[DFT (PBEsol)] ordered Hf0.75Ti0.25C [P4/mmm, tetragonal]: formation energy = -0.9 eV per atom
[mBEEF] LiBaOH [P4/nmm] (remark: doubtful): m_h* (harmonic average over directions) = 0.985 m₀
[hybrid DFT (HSE06)] NaCuHgSnSe4 [I-4, tetragonal], +2.4% biaxial strain in the (110) plane: calculated E_g^dir = 0.810 eV, energy difference ΔE with respect to the unstrained lattice = 6.508 meV atom⁻¹, mean in-plane normal stress in the tension-positive convention = 1.534 GPa
[HSE06+D3] GaOF [R3m, rhombohedral], at 6 GPa: cell volume per atom = 11 A^3/atom
[hybrid DFT (HSE06)] IrGe [P63/mmc, hexagonal], on the lattice of IrSn: calculated energy band gap = 0.0 eV [measured: unstrained IrGe (B13, MnP type, Pnma): band gap 0 eV (a metal, no gap)]
[hybrid DFT (HSE06)] LaPdMnGe2 [I-4m2, tetragonal], +2% biaxial strain in the (110) plane (remark: without LO-TO splitting): highest phonon wavenumber at q = 0 (without LO–TO splitting) = 216 1/cm
[DFT (r2SCAN)] SnPbSi2O8 [Cmm2] (remark: doubtful: two programs disagree under PBEsol): Tr(κ_L)/3 at room temperature = 7.748 W m-1 K-1, average κ_L at room temperature (isotopically pure) = 7.800 W m-1 K-1
[MVS] Rb3TaTeSePo2 [Cm, monoclinic]: m_h* (harmonic average over directions) = 0.834 m₀